Computed values

Within r²SCAN+rVV10, half-Heusler NbFeSb (110) on top of half-Heusler LiZnN (110) is found to have a separation work of 2.22 J/m^2, a minimum interfacial distance of 1.96 Å and a dipole potential step across the interface of 1.48 eV.